Computed values

formula, symmetry, case, theory, remark, defect formation enthalpy ΔHf [eV]
Ga3InS3Se, "P3m1, No. 156", "neutral selenium vacancy (VSe), pure-element reservoirs, 32-atom supercell", PBE+D3(BJ), doubtful, 2.64
AlIn3P4, "P-43m, No. 215", "neutral lithium interstitial (Li_i), pure-element reservoirs, 32-atom supercell", DFT (PBE), -, 0.31
ZnTe, I-4m2, "neutral Te vacancy, under -1.2% of biaxial strain in the (001) plane, 32-atom cell, Zn-rich", MACE-MPA-0 (machine-learned potential), -, 1.96
Ge3N4, P31c, "neutral Ge vacancy (site 2 of 2), 28-atom cell, N-rich", PBE+D3(BJ), doubtful: it includes the strain energy of another functional's geometry, 8.59
fcc Cu, -, "neutral oxygen interstitial (O_i), pure-element reservoirs, 27-atom supercell", DFT (PBE), doubtful, 0.12
GeSi7, "P-43m, No. 215", "neutral silicon vacancy (VSi) (next to 1 Ge and 3 Si), supercell size: 32 atoms, chemical potential limit: Ge-rich", SevenNet-0 (machine-learned potential), -, 1.98
Be24HfMn, C2/m, "neutral Hf-on-Be antisite (site 6 of 10), 26-atom cell, from the pure elements", DFT (PBE), -, 0.63
K2NbO6Ta, "P4/mmm, No. 123", "neutral oxygen vacancy (VO) (next to 2 Nb), pure-element reservoirs, 30-atom supercell", SevenNet-l3i5 (machine-learned potential), -, 4.83